DFT results

Crystal & Symmetry & Theory & Remark & Maximum zone-center phonon frequency (no LO-TO splitting) [cm^-1] \\
\hline
NbMo & Pm-3m & DFT (r2SCAN) & without LO-TO splitting & 255 \\